DFT results

Task: estimate the r2SCAN meta-GGA result for Al42C18ON18 (P31m) (no spin).
Answer: ρ 3.09 g/cm^3, energy of cohesion 5.54 eV atom⁻¹ and DOS(E_F) 0.112 per eV per atom

Q: What does r²SCAN+rVV10 give for the (110) L12 Ir3Sc surface?
A: The γ_surf is 2.89 J/m^2.

Task: estimate the r²SCAN+rVV10 result for SnHgCu2Te3S (Cm).
Answer: elongation of the equilibrium crystal shape 1.02, flatness of the equilibrium crystal shape 1.07, area fraction of the dominant facet family in the Wulff shape 15 %, area-weighted mean surface energy from the Wulff construction 0.461 J/m^2, nanoparticle formation energy (size 5 nm) -0.104 eV atom⁻¹ and particle sphericity from the Wulff construction 0.96

Q: What does r2SCAN meta-GGA give for the (001) surface of MgHfN2 (I41/amd)?
A: The γ_surf is 1.40 J/m^2.

Q: What does r2SCAN meta-GGA give for FeCoSn2 (P2/m)?
A: The ρ is 8.26 g/cm^3, the energy above the lowest-energy combination of other phases is 178 meV/atom, the energy of cohesion is 3.91 eV atom⁻¹ and the DOS(E_F) is 0.38 per eV per atom.

Task: estimate the r2SCAN meta-GGA result for Ti2VMo2 (R-3m) (remark: 38% if the elements aren't told apart).
Answer: area fraction of the dominant facet family in the Wulff shape 22 %

Q: What does r²SCAN+U+rVV10 give for Sn3PdO8 (R-3m)?
A: The layer exfoliation energy is 27.45 meV/Å².

Q: What does r2SCAN meta-GGA give for D022-Ga3Ti (I4/mmm)?
A: The ρ is 6.91 g/cm^3, the energy above the lowest-energy combination of other phases is -35 meV/atom, the energy of cohesion is 3.70 eV atom⁻¹ and the DOS(E_F) is 0.33 per eV per atom.

Q: What does HSE06 hybrid DFT give for CdBa2As2 (Cmc21)?
A: The calculated minimum vertical gap between the valence and conduction bands is 1.07 eV and the calculated band gap with SOC is 1.02 eV.

Q: What does r²SCAN+rVV10 give for KLa2Se3 (P-3m1)?
A: The relative area of the {0001} form in the equilibrium morphology is 10 %.

Task: estimate the r2SCAN meta-GGA result for VSbO4 (Pbcn).
Answer: optical dielectric constant calculated with r2SCAN 5.29

Task: estimate the r2SCAN meta-GGA result for a B_i center in Co7Mn (Fm-3m).
Answer: B–host binding energy for a single guest atom -0.59 eV, effective volume of one added boron atom 6.9 Å^3 and net cell magnetic moment change ΔM for one added B atom -1.42 μB

Task: estimate the r2SCAN meta-GGA result for the (021) Ni3Hf2Si4 surface (Cmce) (ISPIN = 1).
Answer: work function Φ 4.70 eV

Q: What does r2SCAN meta-GGA give for Ni5Fe7 (Cmmm)?
A: The total magnetic moment per atom is 1.99 μ_B/atom.

Q: What does r2SCAN meta-GGA give for the (111) Sn2Cu9Y surface (P4/mbm)?
A: The γ_surf is 1.40 J/m^2.

Q: What does r²SCAN+rVV10 give for the (110) Ti2Ca3O7 surface (I4/mmm) (remark: about 1.2 eV less on a face of like energy; the crystal distorts in a learned potential)?
A: The ionisation potential from a semi-local functional is 6.24 eV and the semilocal EA is 3.93 eV.